DFT results

According to revPBE+D3(BJ), ordered AlAs0.8Sb0.2 (space group R3m) has an average electron effective mass of 0.33 mₑ.
At the LAK level, ordered ScAl0.5Ga0.5O3 (space group R3) (remark: doubtful) shows an average electron effective mass of 2.80 mₑ.
At the DFT-PBEsol level, a sheet of PtS2 (space group P-3m1) (2 layers) shows an average electron effective mass of 0.37 mₑ.
At the DFT (r2SCAN) level, AlBiGaO6Sc (space group R3) shows an average electron effective mass of 0.73 mₑ.